Relaxed structures from a DFT study of a regular Si-N bond near the interface of Si3N4 on the polar faces of Al0.25Ga0.75N

They can include metastable forms and reference structures, such as a clean host or a free molecule. Learned potentials proposed many of the starting structures, and made any amorphous part.

A reaction's end (Al20Ga55H23N146OSi50), relaxed in HSE06:
295
Lattice="11.4786 0 0 -0.4415 11.4701 0 -0.3003 -0.2072 23.7841" pbc="T T T"
H 7.322 10.278 0.021
N 10.202 1.201 0.472
N 0.048 6.632 0.529
N 9.18 4.407 0.677
N 6.995 1.972 0.801
N 3.838 2.703 0.832
N 0.757 3.52 0.836
N 6.097 5.017 0.775
N 10.567 9.682 0.837
N 4.307 11.061 0.763
N 8.32 7.368 0.927
N 2.115 8.903 0.903
N 1.638 0.415 0.961
N 3.1 5.78 1.019
N 5.273 8.033 0.989
N 7.481 10.413 1.007
Ga 8.746 2.495 1.245
Ga 10.151 7.857 1.34
Al 9.256 10.969 1.324
Ga 6.544 0.262 1.418
Ga 3.369 0.882 1.436
Al 0.408 1.677 1.358
Ga 5.692 3.183 1.404
Ga 10.958 4.871 1.395
Ga 7.84 5.571 1.449
Ga 1.797 7.046 1.393
Al 0.838 10.192 1.444
Ga 2.582 4.07 1.481
Al 4.769 6.261 1.481
Ga 3.91 9.311 1.513
Ga 7.004 8.625 1.565
N 9.23 10.935 3.241
N 0.359 1.753 3.275
N 8.795 2.511 3.254
N 10.968 4.843 3.309
N 10.108 7.837 3.3
N 0.861 10.078 3.348
N 6.531 0.197 3.369
N 3.499 0.947 3.384
N 5.665 3.313 3.362
N 2.576 4.036 3.424
N 7.831 5.542 3.372
N 4.832 6.316 3.4
N 1.735 7.106 3.39
N 3.902 9.318 3.441
N 6.961 8.61 3.473
Ga 1.69 0.446 3.923
Ga 10.101 1.239 3.945
Ga 7.002 2.004 3.928
Al 3.044 5.818 3.924
Ga 10.548 9.644 3.94
Ga 3.909 2.744 3.997
Ga 0.802 3.514 3.973
Ga 9.207 4.282 3.953
Al 6.094 5.046 3.985
Ga -0.03 6.603 4
Ga 8.338 7.336 3.987
Al 5.222 8.072 4.022
Al 2.142 8.851 4.006
Ga 7.458 10.431 3.977
Ga 4.35 11.137 4.041
N 1.697 0.459 5.897
N 10.1 1.223 5.897
N 6.992 1.951 5.902
N 3.899 2.743 5.938
N 0.775 3.539 5.927
N 9.255 4.294 5.903
N 6.113 5.034 5.869
N 3.001 5.835 5.855
N -0.031 6.553 5.95
N 8.34 7.353 5.922
N 5.196 8.123 5.902
N 2.165 8.848 5.907
N 10.536 9.647 5.89
N 7.425 10.452 5.928
N 4.372 11.126 5.992
Al 6.55 0.209 6.536
Ga 8.764 2.493 6.514
Ga 5.673 3.251 6.537
Ga 2.571 4.045 6.524
Al 10.984 4.796 6.528
Ga 7.877 5.551 6.502
Ga 4.776 6.313 6.516
Al 1.725 7.088 6.492
Ga 10.116 7.869 6.539
Ga 6.979 8.639 6.507
Al 3.897 9.359 6.525
Ga 9.213 10.913 6.547
Ga 3.456 0.958 6.569
Ga 0.387 1.733 6.561
Ga 0.834 10.143 6.55
N 6.538 0.212 8.44
N 10.992 4.785 8.423
N 7.829 5.548 8.437
N 1.727 7.09 8.383
N 3.924 9.325 8.416
N 3.424 0.996 8.53
N 0.418 1.696 8.531
N 8.759 2.497 8.456
N 5.633 3.278 8.494
N 2.612 4.002 8.485
N 4.828 6.31 8.476
N 10.107 7.907 8.479
N 6.947 8.622 8.451
N 0.847 10.188 8.523
N 9.213 10.911 8.498
Ga 9.2 4.305 9.03
Ga -0.037 6.598 9.025
Ga 8.314 7.355 9.016
Al 5.224 8.085 9.027
Ga 10.089 1.232 9.11
Ga 6.982 1.995 9.093
Al 3.899 2.753 9.103
Ga 0.844 3.511 9.131
Al 6.107 5.028 9.051
Ga 3.023 5.81 9.089
Ga 2.155 8.853 9.107
Ga 7.428 10.404 9.085
Ga 4.311 11.129 9.064
Al 1.718 0.45 9.169
Ga 10.561 9.69 9.191
N 6.127 4.997 10.944
N -0.019 6.638 10.949
N 8.341 7.378 10.924
N 5.21 8.081 10.915
N 3.902 2.762 11.003
N 9.194 4.31 10.953
N 2.963 5.839 11.036
N 7.43 10.408 11.049
N 4.264 11.044 11.005
N 1.687 0.45 11.092
N 10.068 1.293 11.053
N 7.038 1.978 11.063
N 0.818 3.494 11.128
N 2.176 8.803 11.075
N 10.556 9.752 11.209
Ga 10.967 4.862 11.524
Ga 6.464 0.165 11.589
Al 0.352 1.706 11.646
Al 8.786 2.576 11.576
Ga 5.669 3.227 11.626
Ga 7.859 5.617 11.578
Ga 4.781 6.269 11.553
Ga 10.096 7.897 11.598
Ga 6.981 8.592 11.561
Al 3.925 9.261 11.597
Ga 3.477 0.964 11.703
Al 1.667 7.069 11.672
Ga 2.602 4.055 11.777
Ga 9.13 11.024 11.752
Ga 0.941 10.114 11.861
H 0.233 1.506 13.225
H 3.72 1.124 13.288
N 6.091 0.024 13.421
N 8.941 2.945 13.381
N 10.792 5.198 13.45
N 6.972 8.274 13.447
N 8.072 5.766 13.493
N 5.005 6.102 13.451
N 1.383 7.157 13.544
N 9.982 7.812 13.49
N 4.051 8.687 13.55
N 5.567 3.141 13.73
N 2.943 4.279 13.654
N 9.016 0.007 13.805
N 1.569 9.835 13.809
H 6.536 3.395 13.946
H -0.022 4.535 13.874
Si 9.148 4.565 13.925
H 4.258 9.62 13.939
Si 8.387 7.408 14
Si 5.482 7.612 14.036
Si -0.224 6.84 14.107
Si 4.543 4.653 14.21
H 0.444 2.649 14.299
Si 2.376 8.349 14.306
Si 5.602 1.355 14.445
H 9.313 10.985 14.358
Si 6.951 11.199 14.483
Si 8.836 1.727 14.564
N 0.549 3.388 15.004
N 7.256 1.393 15.145
Si 2.167 3.907 15.118
Si 0.895 10.611 15.102
N 1.526 0.811 15.376
N 10.671 10.659 15.524
N 9.198 4.317 15.592
N 3.364 2.75 15.703
N 5.683 7.659 15.748
N 8.456 7.858 15.705
N 4.656 0.481 15.765
N 10.095 1.839 15.764
N 6.581 10.185 15.78
N 4.69 4.844 15.941
N -0.4 6.789 15.857
Si 10.61 3.46 16.018
N 2.801 8.052 15.997
Si -0.098 0.815 16.129
Si 3.022 1.189 16.14
H 9.036 5.108 16.199
N 1.933 5.256 16.244
Si 7.029 8.597 16.279
Si 9.796 7.585 16.74
Si 4.366 7.937 16.737
N 1.279 10.029 16.738
Si 4.525 3.356 16.836
Si 5.264 10.875 16.767
H 6.403 2.066 16.909
Si 3.425 5.403 17.045
Si 0.475 5.75 16.991
Si -0.371 10.205 17.141
Si 2.504 9.168 17.429
N 4.236 9.585 17.367
N 11.057 4.217 17.46
N 5.684 2.373 17.569
H 6.797 6.062 17.692
N 2.589 1.368 17.786
N 10.294 8.92 17.778
N -0.145 0.321 17.853
N 9.389 6.436 17.935
N 4.038 6.712 17.939
N 6.842 0.134 18.019
N 7.087 8.784 17.993
N 3.486 4.018 18.054
H 2.019 0.637 18.183
N 0.585 6.746 18.422
H 8.747 2.143 18.506
Si 7.918 6 18.645
Si 7.37 10.376 18.715
Si 2.664 2.745 18.792
Si 10.052 3.897 18.897
Si 5.908 1.297 18.993
N 9.646 2.215 18.973
N 8.346 4.436 19.19
Si 10.552 6.521 19.221
N 2.095 8.851 19.164
Si 10.366 0.694 19.27
N 8.975 10.685 19.343
Si 10.098 9.306 19.474
Si 6.504 8.142 19.552
Si 4.276 6.297 19.654
N 4.975 -0.039 19.792
N 1.284 3.039 19.815
Si 1.581 7.269 19.751
N 10.917 4.986 19.926
N 3.793 2.322 19.99
N 5.418 4.922 20.021
N 2.552 5.875 20.116
N 7.488 6.871 20.094
N 4.893 7.955 20.076
N 6.383 2.496 20.213
N 9.879 7.786 20.157
N 6.643 9.773 20.155
N 2.137 0.331 20.35
Si 7.105 4.058 20.293
N -0.032 9.898 20.421
Si 1.709 10.077 20.395
Si 1.106 4.664 20.456
Si 3.769 0.754 20.643
Si 4.886 3.388 20.61
Si 4.8 9.776 20.618
Si 1.126 1.61 20.902
H -0.39 10.706 20.944
N 10.989 0.941 20.994
Si 8.68 7.384 21.314
H 0.128 8.223 21.318
N 0.666 7.36 21.363
N 3.139 9.891 21.487
Si 7.261 10.105 21.759
N 8.376 0.287 22.017
N 7.36 4.298 22.03
H 3.215 8.092 22.011
N 0.777 4.841 22.177
N 9.536 6.035 22.208
N 8.194 8.754 22.167
N 5.528 10.168 22.229
N 4.064 0.94 22.323
N 4.512 3.653 22.271
H 2.917 6.588 22.316
H 7.574 0.832 22.35
Si 9.816 1.258 22.378
N 1.673 2.307 22.388
N 10.122 3.039 22.382
H 5.546 6.131 22.392
Si -0.181 6.245 22.487
O 3.386 7.365 22.631
Si 8.963 4.402 22.688
Si 5.786 4.743 22.803
Si 4.056 10.831 22.799
Si 3.427 2.415 22.895
Si 0.377 3.356 22.898
H 10.23 9.461 23.599
H 7.957 7.321 23.703
H 1.912 8.641 23.674
H 4.916 7.813 23.752

A reaction's end (Al20Ga55H23N146OSi50), relaxed in HSE06:
295
Lattice="11.4786 0 0 -0.4415 11.4701 0 -0.3003 -0.2072 23.7841" pbc="T T T"
H 7.497 10.321 0.054
N 0.073 6.638 0.539
N 9.209 4.448 0.684
N 7.05 2.004 0.844
N 0.755 3.502 0.839
N 6.173 5.074 0.806
N 4.344 11.085 0.799
N 1.683 0.492 0.949
N 10.183 1.233 0.859
N 3.141 5.796 0.922
N 8.356 7.416 0.943
N 5.275 8.056 0.938
N 2.152 8.925 0.864
N 10.594 9.731 0.883
N 4.01 2.725 0.978
N 7.524 10.435 1.055
Ga 8.82 2.477 1.314
Ga 6.596 0.292 1.447
Ga 2.612 4.079 1.45
Ga 10.982 4.878 1.412
Ga 1.829 7.054 1.368
Ga 10.19 7.897 1.357
Al 0.873 10.24 1.441
Ga 3.426 0.913 1.49
Al 0.376 1.691 1.492
Ga 5.83 3.241 1.518
Ga 7.911 5.617 1.487
Al 4.802 6.276 1.467
Ga 3.935 9.341 1.521
Al 9.286 11.025 1.463
Ga 7.022 8.654 1.571
N 8.808 2.546 3.349
N 10.999 4.851 3.329
N 10.147 7.854 3.318
N 0.9 10.107 3.347
N 6.564 0.215 3.402
N 3.529 0.961 3.427
N 0.421 1.765 3.384
N 5.721 3.345 3.444
N 2.609 4.066 3.406
N 7.87 5.574 3.405
N 4.852 6.334 3.388
N 1.771 7.12 3.369
N 3.93 9.332 3.442
N 9.251 10.921 3.361
N 6.975 8.62 3.479
Al 3.072 5.835 3.937
Ga 1.733 0.458 3.99
Ga 10.125 1.258 3.98
Ga 7.043 2.018 3.995
Ga 3.942 2.773 4.008
Ga 0.845 3.54 4.006
Ga 9.236 4.303 3.997
Al 6.132 5.085 4.016
Ga 0.003 6.613 4.004
Ga 8.371 7.365 4.005
Al 5.244 8.084 4.032
Al 2.169 8.865 4.006
Ga 10.59 9.654 3.977
Ga 7.476 10.435 4.023
Ga 4.386 11.151 4.063
N 1.728 0.461 5.945
N 10.124 1.235 5.941
N 9.281 4.315 5.945
N 6.135 5.06 5.894
N 3.024 5.846 5.862
N 8.365 7.373 5.939
N 5.216 8.133 5.91
N 2.189 8.854 5.91
N 10.574 9.652 5.923
N 7.01 1.958 5.956
N 3.919 2.759 5.951
N 0.805 3.556 5.956
N -0.003 6.564 5.956
N 7.441 10.457 5.968
N 4.394 11.133 6.011
Ga 8.789 2.506 6.541
Ga 2.597 4.057 6.546
Al 11.011 4.811 6.549
Ga 7.902 5.572 6.522
Ga 4.795 6.328 6.535
Al 1.747 7.097 6.502
Ga 6.997 8.646 6.529
Al 3.918 9.367 6.536
Al 6.569 0.213 6.568
Ga 3.486 0.972 6.591
Ga 0.411 1.745 6.583
Ga 5.692 3.268 6.553
Ga 10.143 7.877 6.556
Ga 0.863 10.146 6.582
Ga 9.238 10.92 6.564
N 11.012 4.792 8.441
N 1.743 7.092 8.39
N 3.939 9.326 8.424
N 6.549 0.212 8.464
N 3.444 1.003 8.549
N 8.772 2.502 8.482
N 5.645 3.286 8.508
N 2.63 4.007 8.502
N 7.843 5.557 8.453
N 4.84 6.315 8.49
N 10.124 7.909 8.495
N 6.959 8.622 8.468
N 0.868 10.189 8.548
N 9.229 10.91 8.516
N 0.437 1.701 8.553
Ga 9.215 4.313 9.034
Ga -0.021 6.603 9.037
Ga 8.33 7.36 9.029
Al 5.236 8.087 9.04
Ga 10.104 1.233 9.117
Ga 6.99 1.997 9.101
Al 3.916 2.759 9.12
Ga 0.862 3.515 9.145
Al 6.121 5.033 9.06
Ga 3.037 5.814 9.101
Ga 2.174 8.85 9.116
Ga 7.442 10.404 9.095
Ga 4.323 11.128 9.079
Al 1.738 0.455 9.184
Ga 10.577 9.692 9.203
N 8.349 7.379 10.935
N 5.216 8.076 10.925
N 3.912 2.761 11.018
N 9.202 4.312 10.952
N 6.136 4.993 10.951
N 2.972 5.834 11.045
N -0.013 6.636 10.958
N 4.266 11.036 11.017
N 1.702 0.451 11.11
N 10.074 1.289 11.059
N 7.036 1.969 11.068
N 0.828 3.492 11.14
N 2.188 8.79 11.075
N 7.434 10.402 11.053
N 10.567 9.751 11.219
Ga 10.972 4.858 11.523
Ga 6.469 0.156 11.595
Al 0.357 1.703 11.649
Al 8.783 2.575 11.554
Ga 5.679 3.225 11.639
Ga 7.867 5.615 11.578
Ga 4.79 6.261 11.559
Ga 10.103 7.897 11.605
Ga 6.984 8.59 11.567
Al 3.93 9.252 11.609
Ga 3.492 0.963 11.714
Al 1.674 7.061 11.674
Ga 2.611 4.053 11.787
Ga 9.132 11.019 11.751
Ga 0.958 10.105 11.851
H 0.224 1.509 13.226
H 3.772 1.143 13.304
N 6.073 -0.009 13.423
N 8.892 2.945 13.352
N 10.781 5.182 13.446
N 8.065 5.762 13.493
N 5.016 6.08 13.454
N 1.382 7.135 13.543
N 9.98 7.799 13.494
N 6.966 8.268 13.453
N 4.061 8.652 13.551
N 5.568 3.129 13.74
N 2.954 4.271 13.661
N 8.985 -0.015 13.779
N 1.641 9.81 13.767
H -0.029 4.523 13.866
Si 9.131 4.55 13.913
H 4.259 9.586 13.941
H 6.539 3.372 13.961
Si 8.381 7.4 13.996
Si 5.481 7.59 14.036
Si -0.228 6.821 14.098
Si 4.551 4.639 14.222
H 0.467 2.663 14.252
Si 2.391 8.312 14.3
H 9.302 10.971 14.311
Si 5.575 1.332 14.432
Si 8.804 1.711 14.511
Si 6.932 11.172 14.486
N 0.565 3.376 14.984
Si 0.96 10.588 15.043
N 7.241 1.371 15.136
Si 2.176 3.904 15.12
N 1.567 0.792 15.311
N 10.718 10.613 15.361
N 10.112 1.821 15.632
N 9.185 4.284 15.58
N 3.36 2.746 15.717
N 5.653 7.635 15.747
N 8.432 7.843 15.7
N 4.633 0.467 15.762
N -0.402 6.767 15.843
N 6.56 10.165 15.791
Si -0.087 0.783 15.945
Si 10.614 3.431 15.974
N 4.687 4.838 15.959
N 2.786 8.024 16.001
Si 3.017 1.185 16.145
H 9.045 5.085 16.179
N 1.938 5.248 16.246
Si 6.994 8.565 16.278
Si 9.787 7.562 16.704
N 1.278 10.024 16.702
Si 4.514 3.351 16.85
Si 4.348 7.923 16.75
Si 5.221 10.859 16.762
H 6.358 2.028 16.914
Si 0.477 5.738 16.98
Si -0.393 10.183 17.006
Si 3.419 5.395 17.064
N 11.058 4.21 17.411
Si 2.474 9.148 17.432
N 4.199 9.571 17.374
N -0.2 0.31 17.64
N 5.66 2.361 17.582
H 6.762 6.088 17.675
N 10.304 8.904 17.696
N 2.569 1.365 17.8
N 9.371 6.428 17.906
N 6.756 0.11 18.016
H 8.566 2.287 18.024
N 4.017 6.707 17.966
N 6.983 8.729 17.993
N 3.47 4.006 18.072
H 2.009 0.618 18.178
N 0.576 6.719 18.43
N 9.434 2.24 18.545
Si 7.887 6.038 18.62
Si 7.272 10.328 18.668
Si 10.137 0.71 18.848
Si 2.688 2.727 18.836
Si 9.956 3.898 18.766
Si 5.873 1.296 19.019
N 8.304 4.472 19.149
N 8.893 10.646 19.124
Si 10.53 6.492 19.197
N 2.069 8.834 19.182
Si 10.07 9.306 19.38
Si 6.45 8.126 19.584
Si 4.238 6.28 19.686
Si 1.567 7.244 19.779
N 4.937 -0.02 19.852
N 1.312 3 19.898
N 10.854 4.922 19.865
N 3.824 2.323 20.031
N 5.398 4.928 20.027
N 2.517 5.837 20.142
N 7.479 6.884 20.089
N 9.877 7.789 20.108
N 4.851 7.937 20.149
N 6.424 2.511 20.205
N 6.611 9.77 20.159
Si 7.104 4.097 20.278
N 2.083 0.331 20.381
N 10.744 1.018 20.407
Si 1.023 4.628 20.449
N -0.081 9.915 20.359
Si 1.679 10.062 20.412
Si 4.943 3.378 20.63
Si 3.715 0.763 20.713
Si 0.863 1.493 20.68
Si 4.768 9.784 20.663
H -0.477 10.744 20.792
Si 8.691 7.398 21.295
H 0.071 8.16 21.326
N 0.66 7.329 21.385
N 3.121 9.939 21.527
Si 7.284 10.122 21.748
N 8.546 0.262 22.037
Si 9.983 1.326 21.978
N 7.377 4.425 21.996
N 8.199 8.761 22.148
N 0.643 4.735 22.159
N 9.542 6.074 22.209
N 9.946 3.066 22.322
N 4.798 3.634 22.324
N 5.546 10.204 22.252
N 4.011 0.955 22.399
N 0.376 1.537 22.409
H 5.494 6.203 22.444
H 2.417 4.061 22.532
Si -0.192 6.217 22.51
H 7.867 0.792 22.595
O 2.338 3.094 22.594
Si 8.933 4.447 22.688
Si 5.893 4.834 22.834
Si 4.066 10.842 22.838
Si 0.175 3.231 22.91
H 0.922 0.96 23.105
Si 3.813 2.488 23.066
H 1.924 8.717 23.629
H 10.199 9.544 23.648
H 8.003 7.352 23.715
H 5.009 7.901 23.704
